Relaxed structures from a DFT study of these cases:
- an N vacancy with added H near the interface of Al2O3 on GaN(0001)
- an N vacancy near the interface of Al2O3 on GaN(0001)

They can include metastable forms and reference structures, such as a clean host or a free molecule. Learned potentials proposed many of the starting structures, and made any amorphous part.

A periodic cell (Al52Ga75H5N74O79, charge +1, net moment 1 μB), relaxed in r2SCAN:
285
Lattice="11.4785 0 0 -0.4415 11.47 0 -0.3313 -0.3754 23.6772" pbc="T T T"
N 0.79 10.114 0.035
N 8.686 2.547 0.126
N 2.515 4 0.064
N 10.978 4.793 0.124
N 6.536 0.162 0.227
N 0.303 1.705 0.192
N 4.681 6.263 0.173
N 6.964 8.473 0.179
N 3.902 9.37 0.186
N 1.663 7.076 0.255
N 10.065 7.875 0.305
N 9.13 10.906 0.291
H 8.258 5.631 0.366
Ga 5.137 1.464 0.67
Ga 2.138 2.197 0.7
Ga 2.542 10.64 0.745
Ga 10.457 3.035 0.79
Ga 7.233 3.749 0.756
Ga 4.283 4.459 0.757
Ga 1.248 5.246 0.806
Ga 3.447 7.595 0.829
Ga 0.357 8.4 0.848
Ga 5.668 9.811 0.833
Ga 10.951 11.351 0.802
Ga 8.283 0.762 0.856
Ga 9.736 6.069 0.89
Ga 6.441 6.707 0.87
Ga 8.675 9.088 0.909
N 5.186 1.454 2.657
N 2.108 2.209 2.668
N 10.5 2.988 2.731
N 7.398 3.745 2.709
N 4.304 4.494 2.716
N 1.234 5.272 2.745
N 2.544 10.632 2.707
N 10.951 11.385 2.74
N 8.285 0.71 2.776
N 9.644 6.038 2.809
N 6.526 6.797 2.788
N 3.437 7.571 2.762
N 0.36 8.347 2.778
N 8.723 9.101 2.822
N 5.652 9.861 2.763
Ga 3.431 0.946 3.345
Ga 6.506 0.196 3.372
Ga 0.353 1.705 3.366
Ga 8.734 2.491 3.393
Ga 5.628 3.222 3.358
Ga 2.546 3.979 3.371
Ga 10.962 4.752 3.424
Ga 7.857 5.516 3.393
Ga 4.744 6.273 3.39
Ga 1.672 7.054 3.408
Ga 10.071 7.835 3.431
Ga 6.959 8.59 3.434
Ga 3.869 9.367 3.381
Ga 0.8 10.13 3.412
Ga 9.178 10.9 3.407
N 6.519 0.187 5.316
N 3.426 0.942 5.3
N 0.348 1.698 5.318
N 8.743 2.476 5.338
N 5.644 3.229 5.304
N 2.541 3.987 5.324
N 7.856 5.523 5.33
N 4.757 6.293 5.328
N 1.665 7.047 5.349
N 3.869 9.362 5.326
N 0.786 10.114 5.35
N 9.184 10.889 5.349
N 10.95 4.752 5.362
N 10.067 7.82 5.365
N 6.969 8.596 5.365
Ga 4.314 4.501 5.942
Ga 11.391 -0.079 6
Ga 8.288 0.685 5.973
Ga 5.187 1.449 5.957
Ga 2.105 2.203 5.979
Ga 10.513 2.964 5.995
Ga 7.409 3.742 5.967
Ga 1.232 5.265 6.005
Ga 9.618 6.031 5.985
Ga 6.532 6.801 5.965
Ga 3.432 7.574 5.965
Ga 0.352 8.33 6.004
Ga 8.747 9.103 5.994
Ga 5.634 9.877 5.972
Ga 2.547 10.635 5.98
N -0.074 -0.095 7.95
N 8.294 0.67 7.919
N 5.177 1.45 7.898
N 2.098 2.199 7.934
N 10.522 2.952 7.947
N 7.415 3.741 7.909
N 4.316 4.511 7.878
N 9.611 6.023 7.927
N 6.543 6.816 7.902
N 3.429 7.576 7.906
N 0.352 8.315 7.949
N 8.767 9.095 7.936
N 5.633 9.885 7.913
N 2.535 10.629 7.924
N 1.222 5.261 7.967
Ga 8.739 2.452 8.545
Ga 5.636 3.233 8.51
Ga 2.574 3.976 8.546
Ga 4.77 6.302 8.494
Ga 6.979 8.619 8.523
Ga 3.865 9.366 8.546
Ga 6.514 0.205 8.563
Ga 3.424 0.93 8.583
Ga 0.351 1.667 8.631
Ga 10.908 4.749 8.585
Ga 7.845 5.53 8.563
Ga 1.681 7.059 8.583
Ga 10.069 7.792 8.592
Ga 0.792 10.087 8.618
Ga 9.196 10.884 8.587
N 5.631 3.249 10.434
N 4.782 6.32 10.414
N 6.492 0.25 10.508
N 3.4 0.921 10.534
N 8.744 2.453 10.478
N 2.605 3.97 10.501
N 7.816 5.533 10.521
N 10.072 7.755 10.541
N 6.99 8.665 10.452
N 3.856 9.376 10.482
N 9.218 10.89 10.531
N 0.347 1.632 10.62
N 10.88 4.744 10.556
N 1.702 7.03 10.562
N 0.802 10.021 10.579
Ga 7.394 3.718 11.043
Ga 1.231 5.214 10.995
Ga 10.48 2.926 11.134
Ga 4.379 4.556 11.065
Ga 6.512 6.867 11.07
Ga 3.492 7.589 11.086
Ga 8.775 9.112 11.091
Ga 5.636 9.923 11.062
Ga 8.283 0.673 11.18
Ga 5.145 1.515 11.165
Ga 2.124 2.208 11.19
Ga 0.343 8.238 11.249
Ga 2.54 10.61 11.205
Ga 9.539 6.021 11.266
Ga -0.509 11.271 11.301
H 8.323 0.636 12.715
O 1.132 5.021 12.826
O 6.58 7.381 12.836
O 4.775 1.915 12.944
O 7.316 3.35 12.861
O 4.787 4.775 12.908
O 3.886 7.511 12.887
O 9.074 8.968 12.92
O 5.341 10.001 12.877
O 1.826 2.434 13.028
O 10.406 2.991 13.07
O 9.037 6.138 13.122
O -0.248 10.707 13.098
O 2.558 10.831 13.088
O 0.233 7.852 13.154
Al 5.605 3.291 13.721
Al 8.141 7.673 13.65
Al 0.521 3.585 13.772
Al 5.297 8.389 13.8
Al 8.735 2.879 13.858
Al 4.043 6.067 13.905
Al 0.861 6.378 13.914
Al 4.168 10.9 13.932
Al 10.572 9.194 14.062
Al 1.138 11.124 14.301
Al 2.848 2.371 14.488
O 8.667 1.325 14.762
O -0.27 5.229 14.798
O 2.442 6.196 14.753
O 6.968 8.621 14.848
Al 9.361 5.733 14.885
O 5.542 0.46 15.015
O 4.105 3.574 14.957
O 4.252 9.422 14.968
O 8.973 4.019 15.138
O 5.082 6.856 15.068
O 9.664 7.628 15.085
O 3.054 0.731 15.215
O 0.437 0.774 15.185
O 6.649 2.952 15.199
O 0.724 9.613 15.229
O 9.451 10.242 15.221
O 1.368 3.142 15.347
Al 10.162 0.496 15.366
Al 7.03 1.164 15.589
O 7.543 5.947 15.649
Al 7.963 9.641 15.932
Al 6.508 7.32 16.116
Al 7.46 4.211 16.219
Al 4.504 0.835 16.493
Al 2.439 6.505 16.494
Al 0.637 1.978 16.629
Al -0.109 5.061 16.59
O 7.25 11.084 16.561
Al 4.288 3.949 16.666
Al 4.086 9.164 16.656
O 10.344 1.437 16.845
O 9.767 5.823 16.903
O 0.76 6.514 16.883
O 2.606 8.221 16.86
Al 0.988 9.092 16.884
Al 9.637 7.62 16.983
O 7.985 8.273 17.073
O 6.146 1.437 17.212
O 3.804 2.363 17.272
O 5.882 4.51 17.254
O 3.21 5.203 17.406
O 5.345 8.064 17.355
O 10.774 8.908 17.431
O 0.015 3.567 17.501
O 3.982 10.752 17.467
O 8.505 3.805 17.712
Al 9.535 2.435 18.012
Al 7.13 0.345 18.079
O 1.515 1.413 18.142
O 1.55 9.855 18.482
Al 9.097 5.363 18.564
O 8.478 1.172 18.757
Al 3.246 2.306 18.943
Al 5.826 4.632 19.022
O 9.684 7.199 18.966
Al 5.075 7.681 19.063
Al 10.269 9.326 19.099
Al 1.524 -0.023 19.213
O 5.906 10.766 19.265
O -0.646 11.042 19.306
Al 0.289 3.477 19.375
O 2.117 3.682 19.364
O 10.673 4.957 19.439
Al 2.919 5.318 19.369
O 4.651 6.006 19.389
O 3.744 8.803 19.444
O 8.677 10.115 19.398
Al 4.085 10.647 19.362
O 10.527 2.216 19.506
O 7.48 5.247 19.486
O 1.658 6.636 19.468
O 3.392 0.601 19.602
Al 9.841 0.512 19.699
O 4.8 3.311 19.659
Al 1.93 8.442 19.653
Al -0.219 6.668 19.802
Al 7.107 9.657 19.887
O 6.51 8.051 19.962
O 0.089 8.505 20.074
O 1.568 -0.279 21.135
Al 7.608 5.158 21.239
O 6.713 2.103 21.302
O 0.51 3.643 21.309
O 3.081 5.119 21.295
O 3.969 10.622 21.329
O 9.282 0.647 21.435
O 3.397 2.29 21.532
Al 5.225 2.956 21.524
O 10.763 6.326 21.549
O 2.02 8.649 21.474
O 8.888 3.937 21.593
O 5.894 4.812 21.614
Al 3.157 0.461 21.668
O 7.235 9.707 21.665
Al 2.222 3.643 21.848
O 8.001 6.816 21.784
O 4.819 7.634 21.754
O 10.006 9.253 21.759
Al 0.461 9.596 21.768
Al 8.3 2.159 21.915
Al 10.59 4.544 21.923
Al 6.615 8.023 21.918
Al 4.49 5.893 22.001
Al 3.65 9.002 22.006
Al 8.745 10.476 22.15
Al 9.618 7.518 22.162
H -0.049 1.311 22.848
H 6.233 -0.245 22.883
H 1.336 6.734 22.912
N 3.074 0.518 23.643
N 5.215 2.853 23.622

A periodic cell (Al52Ga75H5N74O79, charge +2), relaxed in r2SCAN:
285
Lattice="11.4785 0 0 -0.4415 11.47 0 -0.3313 -0.3754 23.6772" pbc="T T T"
N 0.778 10.097 0.04
N 8.712 2.508 0.119
N 2.506 4.021 0.067
N 10.896 4.812 0.136
N 6.962 8.524 0.15
N 6.53 0.177 0.228
N 0.315 1.708 0.191
N 4.767 6.271 0.216
N 3.892 9.371 0.192
N 1.675 7.07 0.254
N 10.007 7.829 0.295
N 9.137 10.914 0.281
Ga 5.142 1.489 0.688
Ga 2.143 2.209 0.709
Ga 10.467 3.022 0.8
Ga 7.316 3.721 0.766
Ga 4.285 4.472 0.775
Ga 1.208 5.254 0.813
Ga 3.469 7.588 0.849
Ga 5.646 9.836 0.845
Ga 2.533 10.643 0.759
Ga 10.957 11.355 0.81
Ga 8.282 0.746 0.869
Ga 9.548 6.013 0.907
Ga 6.545 6.747 0.892
Ga 0.341 8.37 0.854
Ga 8.673 9.118 0.91
N 5.175 1.454 2.665
N 2.098 2.212 2.672
N 10.487 2.984 2.733
N 7.382 3.747 2.71
N 4.29 4.498 2.724
N 1.209 5.272 2.745
N 2.528 10.631 2.712
N 10.939 11.385 2.742
N 8.273 0.709 2.781
N 9.597 6.028 2.812
N 6.513 6.801 2.802
N 3.42 7.572 2.771
N 0.334 8.339 2.772
N 8.707 9.105 2.816
N 5.639 9.862 2.766
Ga 6.493 0.197 3.387
Ga 3.416 0.946 3.356
Ga 0.344 1.704 3.376
Ga 8.722 2.488 3.407
Ga 5.61 3.221 3.367
Ga 2.529 3.982 3.379
Ga 10.939 4.751 3.425
Ga 7.825 5.511 3.431
Ga 4.73 6.277 3.4
Ga 1.654 7.052 3.414
Ga 10.046 7.829 3.432
Ga 3.855 9.368 3.395
Ga 0.783 10.124 3.417
Ga 9.168 10.901 3.42
Ga 6.945 8.595 3.451
N 6.505 0.187 5.324
N 3.412 0.941 5.305
N 0.333 1.697 5.322
N 8.725 2.475 5.344
N 5.63 3.228 5.309
N 2.526 3.988 5.327
N 4.742 6.294 5.334
N 1.648 7.047 5.349
N 3.856 9.362 5.333
N 0.769 10.109 5.349
N 10.93 4.754 5.359
N 7.833 5.52 5.353
N 10.046 7.816 5.362
N 6.953 8.597 5.373
N 9.168 10.888 5.354
Ga 11.377 -0.082 6.005
Ga 8.272 0.684 5.987
Ga 5.172 1.449 5.967
Ga 2.09 2.203 5.986
Ga 10.497 2.965 6
Ga 7.39 3.737 5.988
Ga 4.3 4.502 5.95
Ga 1.214 5.266 6.008
Ga 9.601 6.03 5.997
Ga 6.513 6.804 5.983
Ga 3.415 7.574 5.972
Ga 0.333 8.327 6.009
Ga 8.732 9.102 6.007
Ga 5.618 9.88 5.988
Ga 2.53 10.633 5.986
N -0.092 -0.1 7.95
N 8.277 0.67 7.931
N 5.163 1.45 7.904
N 2.083 2.197 7.937
N 10.504 2.953 7.947
N 7.398 3.738 7.926
N 4.305 4.511 7.883
N 9.594 6.022 7.935
N 6.528 6.819 7.915
N 3.413 7.576 7.91
N 8.75 9.095 7.944
N 5.619 9.888 7.925
N 2.517 10.625 7.926
N 1.205 5.262 7.967
N 0.334 8.312 7.952
Ga 5.618 3.229 8.525
Ga 2.56 3.978 8.542
Ga 4.754 6.303 8.503
Ga 6.963 8.622 8.54
Ga 6.497 0.209 8.583
Ga 3.411 0.925 8.582
Ga 0.331 1.664 8.626
Ga 8.727 2.451 8.558
Ga 10.893 4.748 8.591
Ga 7.828 5.531 8.576
Ga 1.666 7.057 8.588
Ga 10.052 7.791 8.6
Ga 3.85 9.365 8.552
Ga 0.774 10.084 8.622
Ga 9.181 10.883 8.599
N 4.768 6.323 10.42
N 6.469 0.262 10.533
N 3.386 0.911 10.532
N 8.733 2.453 10.489
N 5.614 3.243 10.453
N 2.595 3.971 10.493
N 7.8 5.533 10.533
N 10.055 7.755 10.546
N 6.973 8.67 10.469
N 3.844 9.375 10.485
N 9.202 10.891 10.542
N 0.324 1.625 10.607
N 10.869 4.743 10.561
N 1.691 7.027 10.566
N 0.784 10.017 10.581
Ga 7.383 3.716 11.047
Ga 1.22 5.211 10.996
Ga 2.101 2.2 11.146
Ga 10.472 2.925 11.14
Ga 4.365 4.56 11.066
Ga 6.497 6.869 11.084
Ga 3.481 7.592 11.094
Ga 8.761 9.113 11.102
Ga 5.617 9.93 11.078
Ga 8.268 0.675 11.197
Ga 5.107 1.519 11.186
Ga 0.328 8.233 11.248
Ga 2.522 10.599 11.207
Ga 9.528 6.02 11.269
Ga -0.522 11.268 11.311
H 8.317 0.63 12.732
O 1.142 5 12.827
O 7.313 3.326 12.863
O 4.82 4.8 12.898
O 6.571 7.383 12.853
O 3.893 7.527 12.896
O 9.067 8.97 12.932
O 5.318 10.023 12.89
O 4.665 1.978 12.983
O 1.828 2.39 12.976
O 10.425 2.987 13.082
O 9.036 6.14 13.129
O 0.223 7.833 13.146
O -0.255 10.702 13.113
O 2.544 10.799 13.084
Al 5.621 3.32 13.728
Al 8.136 7.673 13.657
Al 0.576 3.539 13.757
Al 5.294 8.417 13.805
Al 8.753 2.885 13.864
Al 4.07 6.077 13.897
Al 0.879 6.37 13.901
Al 4.136 10.916 13.968
Al 10.573 9.186 14.068
Al 2.982 2.315 14.336
Al 1.143 11.074 14.315
O 2.465 6.187 14.734
O 8.701 1.335 14.775
O -0.242 5.259 14.826
O 4.133 3.591 14.936
Al 9.392 5.742 14.879
O 6.965 8.63 14.856
O 5.586 0.474 14.997
O 4.266 9.438 14.991
O 8.971 4.044 15.131
O 5.072 6.862 15.102
O 9.642 7.637 15.092
O 0.493 0.732 15.232
O 3.138 0.687 15.162
O 6.669 2.961 15.199
O 0.721 9.541 15.226
O 9.466 10.258 15.237
O 1.46 3.096 15.284
Al 10.209 0.513 15.376
Al 7.062 1.178 15.583
O 7.562 5.973 15.693
Al 7.967 9.661 15.919
Al 6.506 7.338 16.127
Al 7.461 4.23 16.209
Al 4.54 0.849 16.479
Al 2.511 6.536 16.457
Al 0.709 2.032 16.598
Al 4.259 3.951 16.639
Al -0.046 5.172 16.607
O 7.255 11.094 16.562
Al 4.124 9.197 16.679
O 10.391 1.548 16.806
O 0.794 6.7 16.8
O 9.811 5.855 16.934
O 2.688 8.223 16.884
Al 0.975 8.906 16.855
Al 9.593 7.637 16.974
O 7.969 8.315 17.096
O 6.168 1.458 17.212
O 5.859 4.516 17.225
O 3.813 2.362 17.255
O 3.174 5.196 17.401
O 5.377 8.092 17.389
O 10.751 8.884 17.441
O 0.181 3.672 17.481
O 4.016 10.781 17.489
O 8.513 3.829 17.708
Al 9.503 2.434 17.994
Al 7.128 0.342 18.07
O 1.548 1.438 18.149
O 1.535 9.81 18.463
Al 9.107 5.372 18.57
O 8.492 1.157 18.74
Al 3.227 2.296 18.912
Al 5.791 4.63 18.976
O 9.636 7.175 19.03
Al 5.078 7.685 19.079
Al 10.306 9.361 19.084
Al 1.556 -0.038 19.176
Al 0.309 3.491 19.345
O 5.934 10.755 19.274
O -0.619 11.07 19.284
O 2.14 3.679 19.421
O 10.683 4.957 19.446
Al 2.913 5.326 19.372
O 4.64 6.012 19.373
O 8.715 10.121 19.411
Al 4.106 10.657 19.375
O 10.532 2.242 19.461
O 7.453 5.226 19.482
O 1.64 6.637 19.452
O 3.758 8.817 19.471
O 3.402 0.603 19.613
Al 1.932 8.445 19.646
Al 9.869 0.53 19.68
O 4.79 3.316 19.653
Al -0.232 6.673 19.805
Al 7.146 9.634 19.851
O 6.529 8.026 20.006
O 0.075 8.505 20.087
O 1.579 -0.276 21.133
Al 7.545 4.92 21.184
O 6.78 2.286 21.267
O 0.509 3.632 21.322
O 3.069 5.152 21.318
O 3.984 10.636 21.348
O 9.303 0.653 21.417
Al 5.208 2.984 21.52
O 2.012 8.648 21.471
O 3.427 2.302 21.571
O 8.937 3.901 21.578
O 5.849 4.819 21.633
O 10.774 6.322 21.556
O 7.251 9.718 21.64
Al 3.161 0.473 21.676
Al 2.225 3.652 21.839
O 4.782 7.646 21.756
O 10.013 9.267 21.77
Al 0.479 9.613 21.773
Al 8.348 2.144 21.918
Al 10.606 4.539 21.931
O 7.952 6.688 21.897
Al 6.528 8.101 21.911
Al 4.474 5.906 22.041
Al 3.625 9.022 22.015
Al 8.752 10.49 22.142
Al 9.71 7.554 22.164
H -0.033 1.317 22.847
H 6.216 -0.242 22.884
H 7.854 6.407 22.865
H 1.355 6.729 22.911
N 3.08 0.527 23.653
N 5.267 2.894 23.652

A periodic cell (Al52Ga75H5N74O79, charge +3, net moment 1 μB), relaxed in r2SCAN:
285
Lattice="11.4785 0 0 -0.4415 11.47 0 -0.3313 -0.3754 23.6772" pbc="T T T"
N 0.784 10.094 0.015
N 8.741 2.472 0.115
N 2.536 4 0.073
N 9.992 7.829 0.082
N 6.955 8.516 0.131
N 6.543 0.172 0.213
N 0.324 1.696 0.184
N 10.971 4.772 0.161
N 4.704 6.277 0.221
N 3.904 9.378 0.199
N 9.156 10.885 0.245
N 1.672 7.062 0.258
Ga 5.126 1.451 0.69
Ga 2.149 2.193 0.713
Ga 10.493 3.003 0.82
Ga 7.295 3.563 0.785
Ga 4.298 4.456 0.78
Ga 1.273 5.239 0.833
Ga 0.31 8.367 0.766
Ga 8.7 9.076 0.843
Ga 5.652 9.846 0.844
Ga 2.528 10.633 0.752
Ga 10.965 11.341 0.788
Ga 8.309 0.695 0.854
Ga 9.819 6.098 0.894
Ga 6.366 6.881 0.927
Ga 3.424 7.614 0.857
N 5.178 1.442 2.659
N 2.103 2.202 2.672
N 10.494 2.97 2.741
N 7.389 3.728 2.693
N 4.299 4.486 2.723
N 0.319 8.327 2.712
N 2.529 10.621 2.704
N 10.942 11.376 2.722
N 8.279 0.693 2.764
N 1.224 5.262 2.756
N 9.616 6.03 2.766
N 6.505 6.795 2.796
N 3.418 7.571 2.775
N 8.716 9.087 2.765
N 5.645 9.855 2.76
Ga 6.5 0.188 3.384
Ga 3.416 0.932 3.358
Ga 0.354 1.685 3.378
Ga 8.735 2.465 3.407
Ga 5.607 3.207 3.373
Ga 2.537 3.966 3.389
Ga 10.953 4.735 3.425
Ga 7.837 5.504 3.383
Ga 4.711 6.265 3.413
Ga 1.643 7.056 3.403
Ga 10.052 7.839 3.425
Ga 6.963 8.602 3.442
Ga 3.857 9.365 3.395
Ga 0.78 10.106 3.392
Ga 9.176 10.882 3.398
N 6.506 0.18 5.316
N 3.412 0.933 5.303
N 0.336 1.687 5.32
N 8.725 2.465 5.335
N 5.63 3.22 5.304
N 2.527 3.979 5.33
N 7.837 5.513 5.31
N 4.738 6.285 5.335
N 1.643 7.044 5.337
N 10.046 7.81 5.347
N 3.856 9.356 5.329
N 0.768 10.097 5.327
N 9.169 10.877 5.333
N 10.929 4.747 5.35
N 6.956 8.592 5.357
Ga 11.378 -0.094 5.995
Ga 8.274 0.672 5.98
Ga 5.172 1.439 5.966
Ga 2.091 2.194 5.992
Ga 10.498 2.955 5.995
Ga 7.392 3.733 5.972
Ga 4.298 4.492 5.956
Ga 1.214 5.262 6.003
Ga 9.598 6.023 5.983
Ga 6.515 6.796 5.964
Ga 3.409 7.571 5.97
Ga 0.334 8.322 6.005
Ga 8.732 9.098 5.998
Ga 5.617 9.873 5.982
Ga 2.525 10.624 5.981
N -0.093 -0.106 7.939
N 8.274 0.665 7.92
N 5.16 1.444 7.9
N 2.081 2.193 7.943
N 10.5 2.947 7.939
N 7.393 3.733 7.908
N 4.299 4.504 7.885
N 9.589 6.017 7.919
N 6.522 6.815 7.894
N 3.404 7.57 7.906
N 0.333 8.307 7.944
N 8.746 9.094 7.931
N 5.613 9.884 7.916
N 2.511 10.619 7.919
N 1.201 5.257 7.958
Ga 8.721 2.447 8.548
Ga 5.615 3.223 8.523
Ga 2.552 3.976 8.548
Ga 4.748 6.3 8.494
Ga 6.958 8.618 8.525
Ga 3.843 9.36 8.548
Ga 6.495 0.203 8.577
Ga 3.41 0.915 8.581
Ga 0.325 1.657 8.621
Ga 10.891 4.742 8.579
Ga 7.818 5.525 8.555
Ga 1.659 7.048 8.59
Ga 10.049 7.79 8.581
Ga 0.771 10.079 8.622
Ga 9.179 10.883 8.589
N 4.757 6.321 10.411
N 6.465 0.259 10.526
N 3.386 0.9 10.531
N 8.723 2.451 10.48
N 5.607 3.239 10.452
N 2.58 3.973 10.505
N 10.858 4.738 10.549
N 7.782 5.53 10.506
N 10.049 7.761 10.525
N 6.967 8.67 10.452
N 3.834 9.37 10.481
N 9.2 10.897 10.531
N 0.316 1.623 10.605
N 1.678 7.014 10.572
N 0.777 10.013 10.583
Ga 7.377 3.715 11.042
Ga 1.201 5.203 11.024
Ga 2.099 2.189 11.127
Ga 10.458 2.922 11.133
Ga 4.359 4.558 11.062
Ga 6.484 6.871 11.062
Ga 3.469 7.587 11.089
Ga 8.756 9.12 11.072
Ga 5.607 9.928 11.072
Ga 8.263 0.673 11.193
Ga 5.105 1.514 11.186
Ga 9.514 6.024 11.209
Ga 0.32 8.227 11.246
Ga 2.515 10.591 11.217
Ga -0.526 11.265 11.311
H 8.31 0.637 12.729
O 6.535 7.405 12.828
O 7.32 3.342 12.865
O 4.807 4.799 12.895
O 1.049 4.977 12.867
O 3.864 7.527 12.895
O 9.053 9.004 12.908
O 5.296 10.034 12.883
O 4.67 1.978 12.988
O 1.848 2.357 12.963
O 10.417 2.974 13.087
O 8.983 6.171 13.05
O 0.206 7.832 13.143
O -0.26 10.7 13.124
O 2.526 10.785 13.097
Al 8.095 7.721 13.607
Al 5.627 3.331 13.731
Al 0.593 3.45 13.729
Al 5.259 8.426 13.79
Al 8.745 2.884 13.883
Al 4.05 6.075 13.892
Al 0.84 6.368 13.934
Al 10.563 9.195 14.042
Al 4.124 10.932 13.975
Al 3.006 2.297 14.324
Al 1.131 11.049 14.346
Al 9.35 5.744 14.733
O 2.445 6.178 14.733
O 8.699 1.336 14.786
O 6.946 8.646 14.837
O 4.146 3.579 14.937
O -0.328 5.392 14.93
O 5.59 0.494 14.999
O 9.617 7.634 15.017
O 4.259 9.446 14.99
O 8.996 4.067 15.142
O 5.076 6.848 15.082
O 0.482 0.724 15.249
O 3.144 0.672 15.162
O 6.703 2.998 15.205
O 1.454 3.083 15.269
O 0.657 9.516 15.277
O 9.441 10.242 15.264
Al 10.199 0.505 15.401
Al 7.055 1.212 15.594
O 7.617 6.006 15.682
Al 7.898 9.71 15.907
Al 6.496 7.34 16.102
Al 7.497 4.269 16.239
Al 4.542 0.858 16.48
Al 2.504 6.534 16.456
Al 0.691 2.058 16.595
Al 4.273 3.958 16.635
O 7.237 11.138 16.575
Al -0.162 5.286 16.715
Al 4.111 9.205 16.678
O 10.38 1.569 16.812
O 0.794 6.761 16.825
Al 9.545 7.743 16.792
O 2.694 8.217 16.888
Al 0.933 8.834 16.906
O 7.946 8.357 17.082
O 6.157 1.496 17.218
O 3.805 2.371 17.247
O 5.877 4.544 17.223
O 9.801 6.085 17.297
O 3.184 5.198 17.392
O 5.376 8.092 17.363
O 0.131 3.725 17.487
O 4.034 10.793 17.486
O 10.698 8.776 17.593
O 8.562 3.913 17.739
Al 9.52 2.489 17.999
Al 7.122 0.387 18.083
O 1.523 1.453 18.156
O 1.545 9.813 18.445
O 8.477 1.223 18.743
Al 9.085 5.412 18.797
Al 3.198 2.285 18.889
Al 5.793 4.638 18.975
Al 5.08 7.684 19.051
Al 1.531 -0.052 19.166
Al 10.254 9.297 19.25
O 5.933 10.813 19.302
O -0.634 11.034 19.311
Al 0.324 3.487 19.352
O 2.15 3.685 19.395
Al 2.933 5.32 19.357
O 4.646 6.013 19.368
O 8.671 10.164 19.382
Al 4.112 10.679 19.364
O 10.538 2.248 19.464
O 10.738 4.997 19.527
O 1.706 6.649 19.456
O 3.792 8.844 19.454
Al 9.857 0.524 19.641
O 3.398 0.61 19.603
O 7.428 5.157 19.581
Al 1.987 8.469 19.644
O 4.813 3.308 19.661
O 9.567 7.242 19.824
Al 7.12 9.65 19.851
Al -0.094 6.661 19.957
O 6.53 8.028 19.964
O 0.185 8.507 20.11
O 1.593 -0.277 21.123
Al 7.452 4.569 21.233
O 6.937 2.705 21.284
O 0.55 3.553 21.328
O 3.045 5.145 21.315
O 9.278 0.644 21.391
O 4.014 10.666 21.351
Al 5.174 3.048 21.527
O 2.072 8.665 21.479
O 3.45 2.3 21.577
O 9.073 3.902 21.615
O 7.267 9.668 21.637
Al 3.163 0.471 21.662
O 5.759 4.843 21.697
O -0.455 6.29 21.706
O 10.043 9.298 21.66
Al 2.243 3.635 21.849
Al 9.66 7.469 21.763
O 4.79 7.655 21.751
Al 0.503 9.6 21.75
Al 8.479 2.171 21.925
O 7.888 6.604 21.892
Al 6.557 8.025 21.865
Al 10.714 4.539 21.955
Al 4.421 5.938 22.042
Al 3.667 9.048 22.022
Al 8.772 10.464 22.104
H -0.012 1.318 22.839
H 6.217 -0.275 22.87
H 7.891 6.439 22.857
H 1.339 6.687 22.915
N 3.077 0.515 23.645
N 5.269 2.854 23.639
